Calculated properties

Crystal	Symmetry	System	Theory	Remark	Result
excess Mo atom in non-crystalline GeSe	-	q = +2, average of the lowest-energy sites of the cells	r²SCAN	this method missed its lab check; a learned potential made the glass	nearest-neighbor distance of Mo 2.46 Å
Nb	Im-3m	Mo on Nb's site at the 1/2⟨111⟩ edge dislocation, Burgers vector 1/2⟨111⟩, line along ⟨112⟩, glide plane (110), one defect per 8.0 Å of line	GGA-PBEsol	-	shortest bond length of Mo at the dislocation core 2.50 Å; Loewdin partial charge of the molybdenum atom at the dislocation core 0.08 e; separation between the most favourable binding site and the centre of the dislocation core 1.9 Å; excess Voronoi volume of its most stable site in the clean dislocation core -3.3 %
an extra Mo atom in amorphous Al2SiO5	-	charge 0, mean over cells' lowest sites	r²SCAN	this method missed its lab check; a learned potential made the glass	nearest-neighbor distance of Mo 2.00 Å
an extra Mo atom in amorphous SrTiO3	-	charge +4, mean over cells' lowest sites	r²SCAN	this method missed its lab check; a learned potential made the glass	nearest-neighbor distance of Mo 1.91 Å
an extra Mo atom in amorphous MgSiO3	-	charge +4, mean over cells' lowest sites	r²SCAN	this method missed its lab check; a learned potential made the glass	nearest-neighbor distance of Mo 1.97 Å